Simulation summary

- Nd4NiSi3O13 (space group No. 173), temperature: 300: Boltzmann equation in r²SCAN (remark: without scattering by spins) mean lattice thermal conductivity at 300 K by the Boltzmann equation in r2SCAN 1.10 W/(m K), lattice thermal conductivity in its worst direction at 300 K by the Boltzmann equation in r2SCAN 1.10 W/(m K), ratio of the best direction's lattice thermal conductivity to the worst's at 300 K by the Boltzmann equation in r2SCAN 1.03
- MoB3As5 (space group No. 156), temperature: 300: Boltzmann equation in r²SCAN mean lattice thermal conductivity at 300 K by the Boltzmann equation in r2SCAN 90.81 W/(m K), lattice thermal conductivity in r2SCAN at 300 K in the worst direction 41.35 W/(m K), ratio of the lattice thermal conductivity in r2SCAN at 300 K in the best direction to that in the worst 2.8, mean width of the phonons, as a share of their frequency, in r2SCAN at 300 K 0.1 %, share of the lattice thermal conductivity that is tunnelling between modes at 300 K by the Boltzmann equation in r2SCAN 0.00 %
- PbGeO3 (space group No. 36), temperature: 300: Boltzmann equation in r²SCAN mean lattice thermal conductivity at 300 K by the Boltzmann equation in r2SCAN 1.39 W/(m K), lattice thermal conductivity in its worst direction at 300 K by the Boltzmann equation in r2SCAN 1.23 W/(m K), ratio of the best direction's lattice thermal conductivity to the worst's at 300 K by the Boltzmann equation in r2SCAN 1.34, mean width of the phonons, as a share of their frequency, at 300 K by the Boltzmann equation in r2SCAN 6.56 %, share of the lattice thermal conductivity that is tunnelling between modes at 300 K by the Boltzmann equation in r2SCAN 19.57 %
- Y2CF2 (space group P63mc), temperature: 300: Boltzmann equation in r²SCAN mean lattice thermal conductivity at 300 K by the Boltzmann equation in r2SCAN 5.64 W/(m K), mean width of the phonons, as a share of their frequency, in r2SCAN at 300 K 2.2 %, share of the lattice thermal conductivity that is tunnelling between modes at 300 K by the Boltzmann equation in r2SCAN 13.67 %
- BaCuScS3 (space group Cmcm): Boltzmann equation in r²SCAN mean lattice thermal conductivity at 300 K by the Boltzmann equation in r2SCAN 3.15 W/(m K), lattice thermal conductivity in its worst direction at 300 K by the Boltzmann equation in r2SCAN 2.37 W/(m K), ratio of the best direction's lattice thermal conductivity to the worst's at 300 K by the Boltzmann equation in r2SCAN 1.82, mean width of the phonons, as a share of their frequency, at 300 K by the Boltzmann equation in r2SCAN 2.18 %, share of the lattice thermal conductivity that is tunnelling between modes at 300 K by the Boltzmann equation in r2SCAN 5.81 %
- TlNbSe3 (space group P212121), temperature: 300: Boltzmann equation in r²SCAN+rVV10 mean lattice thermal conductivity at 300 K by the Boltzmann equation in r2SCAN 0.74 W/(m K), lattice thermal conductivity in its worst direction at 300 K by the Boltzmann equation in r2SCAN 0.35 W/(m K), ratio of the best direction's lattice thermal conductivity to the worst's at 300 K by the Boltzmann equation in r2SCAN 4.27, mean width of the phonons, as a share of their frequency, at 300 K by the Boltzmann equation in r2SCAN 5.00 %, share of the lattice thermal conductivity that is tunnelling between modes at 300 K by the Boltzmann equation in r2SCAN 18.00 %
- IrGaSi (space group Aea2), temperature: 300: Boltzmann equation in r²SCAN mean lattice thermal conductivity at 300 K by the Boltzmann equation in r2SCAN 7.91 W/(m K), lattice thermal conductivity in its worst direction at 300 K by the Boltzmann equation in r2SCAN 7.76 W/(m K), ratio of the best direction's lattice thermal conductivity to the worst's at 300 K by the Boltzmann equation in r2SCAN 1.03, mean width of the phonons, as a share of their frequency, at 300 K by the Boltzmann equation in r2SCAN 0.80 %, share of the lattice thermal conductivity that is tunnelling between modes at 300 K by the Boltzmann equation in r2SCAN 3.00 %
- LiCuTe (space group No. 216), temperature: 300: Boltzmann equation in r²SCAN mean lattice thermal conductivity at 300 K by the Boltzmann equation in r2SCAN 5.12 W/(m K), lattice thermal conductivity in its worst direction at 300 K by the Boltzmann equation in r2SCAN 5.12 W/(m K), ratio of the best direction's lattice thermal conductivity to the worst's at 300 K by the Boltzmann equation in r2SCAN 1.00, mean width of the phonons, as a share of their frequency, in r2SCAN at 300 K 2.2 %, share of the lattice thermal conductivity that is tunnelling between modes at 300 K by the Boltzmann equation in r2SCAN 2.23 %
- ScAlO3 (space group C2/m), temperature: 300, grain: 1: Boltzmann equation in r²SCAN mean lattice thermal conductivity at 300 K by the Boltzmann equation in r2SCAN 26.16 W/(m K), lattice thermal conductivity in its worst direction at 300 K by the Boltzmann equation in r2SCAN 17.26 W/(m K), ratio of the best direction's lattice thermal conductivity to the worst's at 300 K by the Boltzmann equation in r2SCAN 2.15, mean width of the phonons, as a share of their frequency, at 300 K by the Boltzmann equation in r2SCAN 0.90 %, share of the lattice thermal conductivity that is tunnelling between modes at 300 K by the Boltzmann equation in r2SCAN 1.00 %, mean lattice thermal conductivity in grains of 1 nm at 300 K by the Boltzmann equation in r2SCAN 1.60 W/(m K)
- spinel MgGa2O4 (space group No. 227), temperature: 300: Boltzmann equation in r²SCAN mean lattice thermal conductivity at 300 K by the Boltzmann equation in r2SCAN 22.47 W/(m K), lattice thermal conductivity in r2SCAN at 300 K in the worst direction 22.5 W/(m K), ratio of the best direction's lattice thermal conductivity to the worst's at 300 K by the Boltzmann equation in r2SCAN 1.00, mean width of the phonons, as a share of their frequency, at 300 K by the Boltzmann equation in r2SCAN 1.43 %, share of the lattice thermal conductivity that is tunnelling between modes at 300 K by the Boltzmann equation in r2SCAN 3.58 %; vs observed: thermal conductivity 16.26 W/(m K) (spinel, single crystal, 298 K)
- SrTeO3 (space group No. 14), temperature: 300: Boltzmann equation in r²SCAN mean lattice thermal conductivity at 300 K by the Boltzmann equation in r2SCAN 1.97 W/(m K), lattice thermal conductivity in its worst direction at 300 K by the Boltzmann equation in r2SCAN 1.53 W/(m K), ratio of the best direction's lattice thermal conductivity to the worst's at 300 K by the Boltzmann equation in r2SCAN 1.48, mean width of the phonons, as a share of their frequency, in r2SCAN at 300 K 3.4 %, share of the lattice thermal conductivity that is tunnelling between modes in r2SCAN at 300 K 15 %
- Ag2ZnGeS4 (space group No. 111), temperature: 300: Boltzmann equation in r²SCAN mean lattice thermal conductivity at 300 K by the Boltzmann equation in r2SCAN 1.10 W/(m K), lattice thermal conductivity in its worst direction at 300 K by the Boltzmann equation in r2SCAN 0.70 W/(m K), ratio of the best direction's lattice thermal conductivity to the worst's at 300 K by the Boltzmann equation in r2SCAN 1.85, mean width of the phonons, as a share of their frequency, at 300 K by the Boltzmann equation in r2SCAN 4.86 %, share of the lattice thermal conductivity that is tunnelling between modes at 300 K by the Boltzmann equation in r2SCAN 13.79 %
- Ba4ZrAs4 (space group P21/c), temperature: 300: Boltzmann equation in r²SCAN mean lattice thermal conductivity at 300 K by the Boltzmann equation in r2SCAN 0.60 W/(m K), lattice thermal conductivity in its worst direction at 300 K by the Boltzmann equation in r2SCAN 0.55 W/(m K), ratio of the best direction's lattice thermal conductivity to the worst's at 300 K by the Boltzmann equation in r2SCAN 1.13, mean width of the phonons, as a share of their frequency, in r2SCAN at 300 K 2.5 %, share of the lattice thermal conductivity that is tunnelling between modes in r2SCAN at 300 K 31 %
- Si2TeS (space group No. 1), temperature: 300: Boltzmann equation in r²SCAN+rVV10 mean lattice thermal conductivity at 300 K by the Boltzmann equation in r2SCAN 3.34 W/(m K), lattice thermal conductivity in its worst direction at 300 K by the Boltzmann equation in r2SCAN 0.68 W/(m K), ratio of the best direction's lattice thermal conductivity to the worst's at 300 K by the Boltzmann equation in r2SCAN 6.95, mean width of the phonons, as a share of their frequency, at 300 K by the Boltzmann equation in r2SCAN 1.13 %, share of the lattice thermal conductivity that is tunnelling between modes at 300 K by the Boltzmann equation in r2SCAN 3.90 %
- IrTaO4 (space group P-421m), temperature: 300: Boltzmann equation in r²SCAN mean lattice thermal conductivity at 300 K by the Boltzmann equation in r2SCAN 18.50 W/(m K), lattice thermal conductivity in its worst direction at 300 K by the Boltzmann equation in r2SCAN 15.50 W/(m K), ratio of the best direction's lattice thermal conductivity to the worst's at 300 K by the Boltzmann equation in r2SCAN 1.29, mean width of the phonons, as a share of their frequency, at 300 K by the Boltzmann equation in r2SCAN 0.94 %, share of the lattice thermal conductivity that is tunnelling between modes at 300 K by the Boltzmann equation in r2SCAN 1.57 %
- RaMnO3 (space group No. 194), temperature: 300: Boltzmann equation in r²SCAN (remark: without scattering by spins) mean lattice thermal conductivity at 300 K by the Boltzmann equation in r2SCAN 17.80 W/(m K), lattice thermal conductivity in r2SCAN at 300 K in the worst direction 3.39 W/(m K), ratio of the lattice thermal conductivity in r2SCAN at 300 K in the best direction to that in the worst 13.8
- Rb2Ba3Ta2W2O15 (space group P-3m1), temperature: 300: Boltzmann equation in r²SCAN mean lattice thermal conductivity at 300 K by the Boltzmann equation in r2SCAN 2.32 W/(m K), lattice thermal conductivity in r2SCAN at 300 K in the worst direction 0.92 W/(m K), ratio of the lattice thermal conductivity in r2SCAN at 300 K in the best direction to that in the worst 3.3, mean width of the phonons, as a share of their frequency, in r2SCAN at 300 K 2.3 %, share of the lattice thermal conductivity that is tunnelling between modes at 300 K by the Boltzmann equation in r2SCAN 16.52 %
- BeAl2SiN4 (space group No. 82), temperature: 300, grain: 20: Boltzmann equation in r²SCAN mean lattice thermal conductivity at 300 K by the Boltzmann equation in r2SCAN 131.11 W/(m K), lattice thermal conductivity in its worst direction at 300 K by the Boltzmann equation in r2SCAN 123.21 W/(m K), ratio of the best direction's lattice thermal conductivity to the worst's at 300 K by the Boltzmann equation in r2SCAN 1.10, mean width of the phonons, as a share of their frequency, at 300 K by the Boltzmann equation in r2SCAN 0.20 %, share of the lattice thermal conductivity that is tunnelling between modes at 300 K by the Boltzmann equation in r2SCAN 0.00 %, mean lattice thermal conductivity in r2SCAN at 300 K in grains of 20 nm 20.4 W/(m K)
- Y2W3O12 (space group No. 14), temperature: 300: Boltzmann equation in r²SCAN mean lattice thermal conductivity at 300 K by the Boltzmann equation in r2SCAN 0.89 W/(m K), lattice thermal conductivity in its worst direction at 300 K by the Boltzmann equation in r2SCAN 0.79 W/(m K), mean width of the phonons, as a share of their frequency, in r2SCAN at 300 K 4.4 %, share of the lattice thermal conductivity that is tunnelling between modes at 300 K by the Boltzmann equation in r2SCAN 65.00 %
- CdZn3Sb8 (space group No. 4), temperature: 300: Boltzmann equation in r²SCAN+rVV10 mean lattice thermal conductivity at 300 K by the Boltzmann equation in r2SCAN 4.32 W/(m K), lattice thermal conductivity in its worst direction at 300 K by the Boltzmann equation in r2SCAN 3.75 W/(m K), ratio of the best direction's lattice thermal conductivity to the worst's at 300 K by the Boltzmann equation in r2SCAN 1.23, mean width of the phonons, as a share of their frequency, at 300 K by the Boltzmann equation in r2SCAN 1.17 %, share of the lattice thermal conductivity that is tunnelling between modes at 300 K by the Boltzmann equation in r2SCAN 1.97 %
- Ag2V2Te3 (space group P63/mmc), temperature: 300: Boltzmann equation in r²SCAN (remark: without scattering by spins) mean lattice thermal conductivity at 300 K by the Boltzmann equation in r2SCAN 0.74 W/(m K), lattice thermal conductivity in its worst direction at 300 K by the Boltzmann equation in r2SCAN 0.72 W/(m K), ratio of the best direction's lattice thermal conductivity to the worst's at 300 K by the Boltzmann equation in r2SCAN 1.08
- Ag2PtO3 (space group Cm), temperature: 300: Boltzmann equation in r²SCAN mean lattice thermal conductivity at 300 K by the Boltzmann equation in r2SCAN 2.90 W/(m K), lattice thermal conductivity in its worst direction at 300 K by the Boltzmann equation in r2SCAN 2.41 W/(m K), ratio of the best direction's lattice thermal conductivity to the worst's at 300 K by the Boltzmann equation in r2SCAN 1.45, mean width of the phonons, as a share of their frequency, at 300 K by the Boltzmann equation in r2SCAN 1.85 %, share of the lattice thermal conductivity that is tunnelling between modes at 300 K by the Boltzmann equation in r2SCAN 6.24 %
- AlGeBO5 (space group No. 58), temperature: 300: Boltzmann equation in r²SCAN mean lattice thermal conductivity at 300 K by the Boltzmann equation in r2SCAN 19.46 W/(m K), lattice thermal conductivity in r2SCAN at 300 K in the worst direction 15.5 W/(m K), ratio of the best direction's lattice thermal conductivity to the worst's at 300 K by the Boltzmann equation in r2SCAN 1.49, mean width of the phonons, as a share of their frequency, at 300 K by the Boltzmann equation in r2SCAN 1.16 %, share of the lattice thermal conductivity that is tunnelling between modes at 300 K by the Boltzmann equation in r2SCAN 3.09 %
- YSi3O (space group P-3m1), temperature: 300: Boltzmann equation in r²SCAN mean lattice thermal conductivity at 300 K by the Boltzmann equation in r2SCAN 17.10 W/(m K), mean width of the phonons, as a share of their frequency, in r2SCAN at 300 K 0.8 %, share of the lattice thermal conductivity that is tunnelling between modes at 300 K by the Boltzmann equation in r2SCAN 2.73 %